Computed values

monolayer ZrSe2 on a polar monolayer of CuBiP2Se6 (√3×√3 on 1×1 cells, rotated by 30°, the polar layer strained to fit, the polar layer's dipole away from ZrSe2, which lies on its side without the Cu) was studied in r²SCAN+rVV10 (remark: not checked against measurements), where its E_v(ZrSe2) − E_v(polar layer) equals 0.064 eV, its ZrSe2 VB edge position relative to E_vac below the polar layer equals -5.625 eV, its CBM offset ΔE_CBM of ZrSe2 referenced to the polar layer equals -0.751 eV and its conduction-band minimum (CBM) energy of ZrSe2, with the vacuum level below the polar layer set to zero equals -4.774 eV. a single PtSe2 sheet on a polar monolayer Al2Se3 substrate of the α-In2Se3 structure type (1×1/1×1 stack, matching strain applied to the polar layer, its 6-fold side facing PtSe2 and its polarization P pointing away) was studied in r²SCAN+rVV10 (remark: not checked against measurements), where its E_v(PtSe2) − E_v(polar layer) equals 0.915 eV, its PtSe2 VB edge position relative to E_vac below the polar layer equals -3.817 eV, its CBM offset ΔE_CBM of PtSe2 referenced to the polar layer equals 0.607 eV and its conduction-band minimum (CBM) energy of PtSe2, with the vacuum level below the polar layer set to zero equals -2.209 eV. Within rev-vdW-DF2 with spin-orbit coupling, monolayer GaSe-type AlSe on a polar monolayer of CuInP2Se6 (√3×√3 on 1×1 cells, rotated by 30°, the polar layer strained to fit, the polar layer's dipole away from GaSe-type AlSe, which lies on its side without the Cu) (remark: not checked against measurements) is found to have a valence band offset (GaSe-type AlSe's edge minus the polar layer's) of -0.075 eV, a valence band edge of GaSe-type AlSe relative to the vacuum below the polar layer of -5.669 eV, a conduction band offset (GaSe-type AlSe's edge minus the polar layer's) of 1.024 eV and a conduction band edge of GaSe-type AlSe relative to the vacuum below the polar layer of -3.744 eV. a single HfSe2 sheet on a polar monolayer In2Te3 substrate of the α-In2Se3 structure type (HfSe2 (2×2) rotated 30° on the four-coordinate face of the polar monolayer (√3×√3), the latter strained to match and polarized toward the interface) was studied in optB86b-vdW (remark: not checked against measurements; rough, as the gap is nearly or fully closed), where its E_v(HfSe2) − E_v(polar layer) equals -0.482 eV, its HfSe2 VB edge position relative to E_vac below the polar layer equals -6.028 eV, its CBM offset ΔE_CBM of HfSe2 referenced to the polar layer equals -0.666 eV and its conduction-band minimum (CBM) energy of HfSe2, with the vacuum level below the polar layer set to zero equals -5.549 eV.